Calculated properties

| compound | case | functional | remark | defect charge state with EF aligned to the electrode Fermi level [e] | number of electrons donated to the metal gate by the defect, Bader partitioning | Bader charge on La [e] |
|---|---|---|---|---|---|---|
| La on Hf's site in a stack of monoclinic HfO2(010) between TiN(001) electrodes | 8.3 Å from the electrode's outer plane at interface 1, in the monoclinic HfO2, at a site bonded to 7 O, 9.4×10¹³ per cm² | LAK | one site in one model | -1 | -0.46 | 2.16 |